Computed values

Fe-Pd-Ni compound Fe3Pd4Ni2 in #12 by optB88-vdW => net moment 1.28 μB per atom
Rh6SrGeAs3 in #187, substitutional Sn impurity at the As site (Sn_{As}), substituted fraction x = 1/9 by GGA-PBEsol => density of states within about 0.4 eV of the Fermi level 0.454 states/eV per atom
barium nickel oxide (BaNiO2) in #63, substitutional Ir impurity at the Ni site (Ir_{Ni}), 12.5% Ir doping by GGA-PBEsol (remark: doubtful) => net spin moment of the cell 0.325 μB, largest spin moment on one atom 0.100 μB
MgZn2HgSTe3 in Pm by GGA-PBEsol => calculated band gap 0.26 eV
Al2Sc4As5Se in #1 by AM05 (remark: doubtful: it includes the strain energy of another functional's geometry) => energy of mixing from Sc6As5Se and Al6As5Se in the C2/m structure 90.64 meV/atom
lithium ozonide in #44, (010) surface, d_slab = 7.5 Å by HSE (remark: doubtful) => work function 6.66 eV
LaTa2Ru3 in P4/mmm, (110) surface, 8.9 Å film by GGA-PBEsol => work function 3.77 eV
C40 CrSi2 in P6222 by DFT-LDA (remark: doubtful: it includes the strain energy of another functional's geometry) => energy of formation -0.39 eV per atom [expt.: formation enthalpy -100.5 kJ/mol (hexagonal, 298 K)]